Calculations on Zr on C's site in C (Fd-3m) (net spin 1 μB at charge +1 and 0 μB at charge 0) with DD-r2SCAN (remark: such values missed their lab check) yield an E(q = +1, R<sub>eq</sub> of q = 0) − E(q = +1, R<sub>eq</sub> of q = +1) of 0.26 eV, a Huang–Rhys S of the final charge state +1 after a vertical transition at the geometry of charge state 0 of 4.7, an energy of the effective phonon mode at charge +1, 1D configuration coordinate for the +1/0 transition of 56 meV, an E(q = 0, R<sub>eq</sub> of q = +1) − E(q = 0, R<sub>eq</sub> of q = 0) of 0.26 eV, a Huang–Rhys S of the final charge state 0 after a vertical transition at the geometry of charge state +1 of 4.5 and an energy of the effective phonon mode at charge 0, 1D configuration coordinate for the +1/0 transition of 59 meV.

Calculations on an O atom (in C9H17N2O3Zr; bonded to O and C; accepting an H bond from O) of the adsorbed product of the step O-Zr(C5H5)(NMe2)2* + O3 → O-Zr(C5H5)(NMe2)(NMeCH2-OOOH)* (earlier: ZrCp(NMe2)3 binds at O-H and loses NMe2 as HNMe2) on OH-terminated α-cristobalite SiO<sub>2</sub>(101) bearing 4.9 single Si–OH groups per square nanometer (coverage 0.61 per nm²) with HSE06 ΔSCF on r2SCAN+rVV10 geometries (remark: its lab check passed, but had no case like this; the product may have lower forms; less sure, as electrons probably drifted into a level that the hole pulls down) yield an O 1s core-level binding energy (CLBE, from the surface's pre-adsorption vacuum level, aligned to one measured peak) of 539.29 eV and an E<sub>B</sub>(O 1s) − E<sub>B</sub>(substrate O 1s) of 1.34 eV.

With HSE06 ΔSCF on r2SCAN+rVV10 geometries, we obtain for an N atom (bonded to 2 C and Zr, and to Al of the surface) of intact adsorbed ZrCp(NMe2)3 on amorphous Al<sub>2</sub>O<sub>3</sub> surface with OH at an areal density of 7.2 nm⁻² (coverage 0.45 per nm²) (remark: its lab check passed, but had no case like this; one small patch, and a learned potential made the glass; the surface is metastable, as it has a lower form; at best metastable, as a reacted form is lower; a bond of the surface opens) a N 1s core-level binding energy (CLBE, from the surface's pre-adsorption vacuum level, aligned to one measured peak) of 403.68 eV.

Calculations on the cleavage of the Si–O bond by HF in water for the SiF<sub>3</sub>-OSi(OH)F<sub>2</sub> cluster model of SiO<sub>2</sub> (3 further explicit waters, etchant at 1 mol/L, associative path) with LC-ωPBE-D3(BJ)/SMD//B3LYP-D4 (remark: this method missed its lab check) yield a free energy of the product complex with respect to the isolated reactants at 25 °C of 1.5 kJ mol⁻¹.